Compound; Case; Theory; Remark; Reaction energy (to the separated products) [eV]; Reaction energy (to the adsorbed products, before desorption) [eV]; Desorption energy of the gaseous product [eV]
adsorbate-free Mo(110); "reaction F* + SiF3* → SiF4 (ligand's removal by a reducing agent's fragment; following SiF4 → SiF3* + F*; the grafted Si is bonded to three Mo of the surface), surface supercell of 1.12 nm²"; r2SCAN+rVV10; not checked against measurements; 1.46; 0.61; 0.85